First-principles data

N_{O}-Y_{Hf} in HfO₄Zr in Pc (polar orthorhombic phase, Hf and Zr in alternate (001) planes, charge +2, on the O site with 2 Zr at 2.04 to 2.16 Å and 1 Hf at 2.13 Å) was studied in r²SCAN (remark: such values missed their lab check, which had only other elements), where its initial-state shift in Zr 3d core-electron binding energy (ΔCEBE) from its perfect-crystal value, for a single atom 2.4 Å from the defect center equals -0.09 eV, its initial-state shift in Zr 3d core-electron binding energy (ΔCEBE) from its perfect-crystal value, for a single atom 2.6 Å from the defect center equals 0.23 eV and its initial-state shift in Hf 4f core-electron binding energy (ΔCEBE) from its perfect-crystal value, for a single atom 4.7 Å from the defect center equals 0.49 eV.